α-cristobalite SiO₂(101) surface with 4.9 single silanol groups per nm², those unreacted O-H bonds that were held in place (5 per cell) around the step O-Hf(OMe)3* → O-HfH(OMe)2* + H2C=O (earlier: Hf(OMe)4 monomer binds at O-H and loses OMe as MeOH), 1.6 nm² supercell by finite-field PBEsol (remark: not checked against measurements; another conformer than in r2SCAN+rVV10; each bond is taken as a local mode) → total infrared stretching intensity before the reaction step, polarised perpendicular to the surface 292 km/mol
Si(100)-(2×1)-H phase with all dimers doubly occupied as H–Si–Si–H, those unreacted Si-H bonds that were held in place (3 per cell) around the step Si-H* + MoOCl4 → Si-MoOCl3* + HCl, 1.2 nm² supercell by finite-field PBEsol (remark: not checked against measurements; each bond is taken as a local mode) → total infrared stretching intensity before the reaction step, polarised perpendicular to the surface 41 km/mol
hydroxylated (1̄11) face of monoclinic-phase HfO₂ with singly coordinated OH at 2.3 nm⁻² and bridging OH at 2.3 nm⁻², those unreacted O-H bonds that were held in place (1 per cell) around the step (O)2HfCl2* + H2O → (O)2HfCl(OH)* + HCl (earlier: HfCl4 binds at O-H and loses Cl as HCl, then the grafted group loses Cl as HCl to another O-H), 1.3 nm² supercell by finite-field PBEsol (remark: not checked against measurements; each bond is taken as a local mode) → total infrared stretching intensity before the reaction step, polarised perpendicular to the surface 11 km/mol